Simulation summary

Q: What does rev-vdW-DF2 give for the CH3CHCH adsorbate on the silicon-terminated (111) face of CoSi2 already covered by 16.1 additional silicon atoms per square nanometer (cell cross-section 1.12 nm^2)?
A: The nearest surface Si distance from adsorbate C is 1.86 Å, the r(C–H) within the adsorbate is 1.10 Å and the longest intra-adsorbate C-C bond length is 1.49 Å.

Task: estimate the rev-vdW-DF2 result for CH3CH2CH adsorbed on the (110) facet of Mo5Si3 with Si as the terminating layer.
Answer: nearest surface Si distance from adsorbate C 1.93 Å, r(C–H) within the adsorbate 1.10 Å and d(C–C) in the adsorbate 1.53 Å